Formula; Space group; Method; Lowest Γ-point phonon frequency excluding acoustic modes (imaginary reported as negative) [cm^-1]
orthorhombic PbCdSeTe; #25; DFT-r2SCAN; 24.70